DFT results

ZrHfO(010) (space group P21/c, #14) (terminated by 2 O over HfZr) was studied in r2SCAN meta-GGA, where its work function φ equals 4.30 eV.
Within r2SCAN meta-GGA, the (10-11) surface of Hf2NbC3 (space group P-3m1) (ending in Hf over C and Hf) is found to have a work function φ of 3.13 eV.
Ta4BaO6(100) (space group P4/mmm, #123) (terminated by Ta3O3 over BaTaO3) was studied in r2SCAN meta-GGA, where its work function φ equals 3.19 eV.
The (110) surface of SrIrP (space group P213) (ending in 2 Sr over SrIrP) was studied in r2SCAN meta-GGA, where its work function φ equals 2.35 eV.